LiSbO3 [R-3] by PBEsol -> computed direct band gap 3.207 eV
WGeSi(100) [I4mm], 9.8 Å thin film by optB88-vdW -> near-Fermi-level density of states (DOS, window half-width ≈ 0.2 eV) 0.552 states/eV per atom
TaWSe4 [C2/m], sheet, 1 layer by LDA (remark: doubtful: it includes the strain energy of another functional's geometry) -> ΔH_f -0.6 eV atom⁻¹
Nb2Mo3, (100) film, about 13 Å thick ({211} on the underlying cubic axes) by r2SCAN -> work function Φ 4.0 eV
MgPt2In3 [R3m], neutral B interstitial defect (B_i), 24 atoms per supercell by PBEsol -> near-Fermi-level density of states (DOS, window half-width ≈ 0.4 eV) 0.401 states/eV per atom
TaMoSe4 [P-6m2], Te incorporated on the Se sublattice (Te_Se) (next to 3 Ta), 1/16 substitution by vdW-DF2 (remark: doubtful: it includes the strain energy of another functional's geometry) -> substitution energy E_sub 1.0 eV
Nb3Mn8Al [P3m1] by r2SCAN (remark: doubtful) -> near-Fermi-level density of states (DOS, window half-width ≈ 0.4 eV) 0.892 states/eV per atom, degree of spin polarisation around E_F 19.90 %, max. atomic spin moment m_s 2.290 μB
WCrSi4 [C2/m] by SevenNet-l3i5 (machine-learned potential) -> cell volume per atom 13 Å3/atom
TaNbMo2C2 [P3m1], N incorporated on the C sublattice (N_C) (next to 6 Mo), 25% N doping by LDA -> unit cell dimension a 3.068 angstrom, unit-cell parameter c 18.82 angstrom, mean dopant-site bond length (CN = 6) 2.084 angstrom, volume change per atom -0.163 %
WSSe [R3m] by LAK -> electron band mass 0.52 m_e
Ge2SSe [Pmc2_1], 2D sheet, 2-layer stack by HSE06@PBE (remark: doubtful) -> conduction band minimum below the vacuum level 3.2 eV
Cu3Sn2Bi [P-3m1], As incorporated on the Sn sublattice (As_Sn) (site 1 of 2), 25% As doping by AM05 -> near-Fermi-level density of states (DOS, window half-width ≈ 0.4 eV) 0.398 states/eV per atom